Computed values

Calculations on Sn<sub>3</sub>TeO<sub>4</sub>Br<sub>2</sub> [Amm2] with DFT (PBEsol) yield a formation energy from the elements of -1.16 eV atom⁻¹.

Calculations on vanadium incorporated on the tantalum sublattice in β-Ta<sub>2</sub>N (substitution level 1/18) with DFT (r2SCAN) yield an average DOS within approximately ±0.4 eV of the Fermi level of 0.372 states/eV per atom.

With hybrid DFT (HSE06), we obtain for a neutral vacancy on the molybdenum sublattice (VMo) (next to 6 Mo and 2 Ti) in TiMo<sub>8</sub> [I4/mmm] (supercell size: 27 atoms, chemical potential limit: Ti-rich) (remark: doubtful: it includes the strain energy of another functional's geometry) a ΔE<sub>f</sub> of 4.11 eV.

With SevenNet-l3i5 (machine-learned potential), we obtain for SrLa<sub>2</sub>ZrO<sub>6</sub> [R3] an average volume per atom of 16.5 Å^3/atom.

Calculations on CeScSb [I4/mmm] with DFT (PBEsol) yield an average DOS within approximately ±0.2 eV of the Fermi level of 3.729 states/eV per atom, a degree of spin polarisation around E<sub>F</sub> of 61.46 % and a largest on-site spin moment of 0.925 μ_B.

Calculations on neutral antisite scandium on the iridium sublattice (ScIr) in ScTiIrNi [F-43m] (32-atom cell, chemical potentials of the pure elements) with r²SCAN+rVV10 yield a ΔE<sub>f</sub> of 3.38 eV.

Calculations on a 2D slab of BiSeBr [P6<sub>3</sub>mc] (3 ML) with HSE06+D3 yield an average nearest-neighbor distance of 2.906 Å, a thickness between the outermost atoms of 16.67 Å and a mean layer spacing of 6.621 Å.

Calculations on the (110) facet of Si<sub>3</sub>C<sub>2</sub>Ge [Pmn2<sub>1</sub>] (8.9 Å thick) with v2-sregTM yield a calculated band gap of 0.00 eV.

Calculations on a neutral Sc vacancy in ScNbCo4 [F-43m] (24-atom cell) with hybrid DFT (HSE06) yield an average DOS within approximately ±0.4 eV of the Fermi level of 0.747 states/eV per atom.

With DFT (r2SCAN), we obtain for Al substituting for Zn in Ni3ZnC [Pm-3m] (1 in 8) a substitutional energy of -0.89 eV.

Calculations on Si substituting for Sb (7-fold site) in BaSbH [P1] (1 in 12) with DFT (PBEsol) yield a lattice parameter a of 5.351 Å, a cell length b of 5.419 Å, a c lattice constant of 6.505 Å, a mean distance between the dopant and the closest atom of 2.670 Å and a lattice volume change on a per-atom basis of -1.213 %.

With DFT (r2SCAN), we obtain for the (010) surface of TiCu2 [Cmcm] (11.3 Å film) (remark: doubtful: it includes the strain energy of another functional's geometry) a specific surface energy of 1.78 J/m².